{"formula": "polar orthorhombic (Pca21) Hf0.5Zr0.5O2", "case": "(101) film at -2% biaxial strain, one quasi-random Hf16Zr16O64 cell, uniform polarization reversal through the tetragonal structure", "xc": "r2SCAN", "remark": "not checked against measurements", "ferroelectric polarization P_s along c, half of the total reversal 2P_s [μC cm⁻²]": 56.2}
{"formula": "monoclinic ZrO2", "sg": "P21/c", "case": "Y on Zr's site, charge +1, spin 1, about C1 symmetry, nucleus: O with 3 Zr at 2.07 to 2.17 Å, 2.66 Å from the atom with the most spin", "xc": "PBEsol on HSE06 geometries", "remark": "a lower, rearranged state exists", "isotropic part of the ¹⁷O hyperfine tensor [MHz]": -3.46, "A_dip(¹⁷O) (A∥ = A_iso + 2A_dip) [MHz]": -6.97, "electric quadrupole interaction constant eQV_zz/h of O-17 [MHz]": 1.06, "Voronoi spin population of the atom [electrons]": 0.090}
{"formula": "amorphous InGaZnO4 (cooled at 270 K/ps)", "case": "H atom (neighbours Ga at 1.79 Å (which has 5 O), In at 1.97 Å (5 O); nearest O at 2.45 and 2.56 Å) at an O vacancy with one H 3.7 Å away (charge 0; as H on metal; the missing O was bonded to 2 In and 1 Ga; the metals nearest to the vacant site are In at 2.0 Å, Zn at 2.2 Å, Zn at 2.6 Å, Zn at 2.7 Å and Ga at 2.9 Å)", "xc": "HSE06 on r2SCAN geometries", "remark": "a learned potential made the glass; it may ionize in a larger cell", "s-orbital spin population in the atom's PAW sphere [electrons]": 0.007}
{"formula": "Ni (nickel)", "sg": "Fm3̄m", "case": "in tension along [100], other stresses relaxed", "xc": "PBEsol", "d(Ni–Ni) (most elongated Ni–Ni bond, tensile strain ε = 0%) [angstrom]": 2.450, "d(Ni–Ni) (most elongated Ni–Ni bond, tensile strain ε = 1%) [angstrom]": 2.458, "d(Ni–Ni) (most elongated Ni–Ni bond, tensile strain ε = 2.5%) [angstrom]": 2.471, "d(Ni–Ni) (most elongated Ni–Ni bond, tensile strain ε = 5%) [angstrom]": 2.493, "d(Ni–Ni) (most elongated Ni–Ni bond, tensile strain ε = 7.5%) [angstrom]": 2.518, "d(Ni–Ni) (most elongated Ni–Ni bond, tensile strain ε = 10%) [angstrom]": 2.543}
{"formula": "bare monoclinic HfO2(-111)", "case": "surface Hf atom (bonded to 6 O, and to N of the adsorbate; 0.9 Å below the adsorbate-free surface's top heavy atom; one of 3 alike) beside the adsorbed product of the step Sn(NMe2)4 → Sn(NMe2)3* + NMe2*, coverage 0.76 per nm²", "xc": "r2SCAN+rVV10", "remark": "the product may have lower forms", "smallest bond length d(Hf–O) [angstrom]": 2.05, "largest bond length d(Hf–O) [angstrom]": 2.31, "Hf–N bond length to the adsorbate [angstrom]": 2.39}
{"formula": "Ni₂Si (dinickel silicide)", "sg": "Pnma", "case": "vacancy-mediated Fe diffusion, on Ni's site, paired with a vacancy of Ni, axes b < a < c", "xc": "r2SCAN", "remark": "not checked against measurements; activation energies built on it missed their lab check", "migration barrier E_m (∥ [010]) [eV]": 1.31, "upper bound on E_m for in-plane migration in (100) [eV]": 1.42, "upper-bound activation energy for migration in three dimensions [eV]": 1.75, "highest saddle-point energy for solute jumps, relative to the most stable solute–vacancy pair [eV]": 1.18}
{"formula": "substitutional Ga on the Ir site in amorphous Ir₄₅Ta₅₅", "case": "mean over sites", "xc": "r2SCAN", "remark": "not checked against measurements; a learned potential made the glass; only 2 sites gave a value", "substitution energy with bulk Ga and bulk Ir as reference states [eV]": 0.49}
{"formula": "simulation model 2 of a non-crystalline SiO₂ layer over non-crystalline InGaZnO₄", "case": "Mg on Ga's site with added H (charge 0; 3.3 Å into the amorphous InGaZnO4 from the interface; nearest its centre are O at 1.1 Å, O at 2.0 Å and Ga at 2.0 Å) in a stack", "xc": "PBEsol on HSE06 geometries", "remark": "atoms' shifts narrowly missed their lab check; one small model of the interface", "defect-induced initial-state ΔE_B(O 1s) for one atom at a distance of 1.1 Å from the defect center [eV]": 1.35, "defect-induced initial-state ΔE_B(O 1s) for one atom at a distance of 2.0 Å from the defect center [eV]": -0.28, "defect-induced initial-state ΔE_B(Ga 2p) for one atom at a distance of 2.0 Å from the defect center [eV]": 0.37, "defect-induced initial-state ΔE_B(In 3d) for one atom at a distance of 2.2 Å from the defect center [eV]": 0.16, "initial-state O 1s core-level shift (CLS) in binding energy due to the defect for a single atom at 2.4 Å from its centre (lower in value of 2 inequivalent sites there) [eV]": -0.59, "defect-induced initial-state O 1s binding-energy shift for one atom 2.4 Å from the defect center (higher-valued of 2 site types at that distance) [eV]": 0.18}
{"formula": "a single W adatom on two layers of pseudomorphic Cu on Ir(111)", "xc": "PBEsol", "remark": "the same calculation in r2SCAN+rVV10 missed its lab check on metal adatoms; the adatom is metastable, as it's lower once it enters or rearranges the surface; it's partly embedded in the top layer; functionals disagree on its spin; the added element's arrangement is assumed", "adsorption energy relative to the free atom (negative = bound) [eV]": -4.546}
{"formula": "ZrF* dissociation into Zr* and F* on the Si-terminated ZrSi₂ (021) slab, axes labelled so that c < a < b", "xc": "r2SCAN+rVV10//rev-vdW-DF2", "remark": "the same calculation in rev-vdW-DF2 missed its lab check", "activation energy from the adsorbed reactant [eV]": 1.74}
{"formula": "SiCl4 adsorbed on Si-terminated NbSi2(10-12) precovered with 3.3 N(CH3)2 per nm²", "case": "1.53 nm² cell", "xc": "rev-vdW-DF2", "remark": "this method missed its lab check on clean surfaces; the search may have missed a lower arrangement of the layer", "binding energy to the surface (negative if bound) [eV]": -0.46, "ΔE_ads relative to the clean surface (positive = weaker adsorption) [eV]": -0.05}
{"formula": "amorphous In-Zn oxide (In:Zn = 1:1)", "case": "12 O atoms (those within 4 Å of the defect) at an O vacancy (charge +2; the missing O was bonded to 2 In and 2 Zn; nearest metals Zn at 2.1 Å, In at 2.3 Å, Zn at 2.5 Å, In at 3.0 Å and In at 3.6 Å)", "xc": "r2SCAN", "remark": "not checked against measurements; a learned potential made the glass; includes a lasting rearrangement of the glass; without the cell's charged background, about 0.2 eV higher per unit of positive charge", "mean O 1s ΔBE (initial state, same atoms, defective minus defect-free) [eV]": 0.13}
{"formula": "amorphous ternary oxide containing gallium and zinc in a mole ratio of 1 to 2", "case": "O atom (bonded to 1 Ga and 3 Zn at 1.87 to 2.10 Å), defect-free, quenched sample 7", "xc": "r2SCAN", "remark": "such values missed their lab check; a learned potential made the glass", "¹⁷O C_Q [MHz]": -2.65, "electric-field-gradient (EFG) asymmetry η": 0.51}
{"formula": "H_i near the a-La₂O₃/a-HfO₂ interface", "case": "5.3 Å into the amorphous La2O3 from interface 2, bonded to 1 La + 1 O at charge +1, bonded to 3 La at charge -1, Fermi level at the VBM of amorphous La2O3, against H2 molecules", "xc": "r2SCAN", "remark": "one site in one model; includes a wider rearrangement of the stack; not checked against measurements", "E^f (q = -1) [eV]": 2.12}
{"formula": "3C-silicon carbide", "sg": "F4̄3m", "case": "Coᵢ diffusion, path: the lowest for long-range travel, charge +1", "xc": "PBEsol", "remark": "not checked against measurements", "minimum eigenvalue of ΔP_ij = P_ij(saddle) − ⟨P_ij(ground state)⟩, averaged over orientations, P being the elastic dipole tensor (positive for expansion) [eV]": -4.4, "middle principal value of the elastic dipole difference between the transition state and the orientational average of the ground state, positive for expansion [eV]": 4.9, "largest principal value of the saddle-point elastic dipole tensor relative to the orientationally averaged ground-state dipole tensor (positive for lattice expansion) [eV]": 15.0}
{"formula": "germanium-I", "case": "Ga on a lattice site paired with In on a lattice site (GaGe–InGe), net spin 0 μB at charge 0 and 1 μB at charge -1", "xc": "HSE06", "remark": "the pair isn't bound at some charges", "(0/-) thermodynamic transition level above the valence band edge [eV]": 0.15, "(0/-) thermodynamic transition level below the conduction band edge [eV]": 0.64}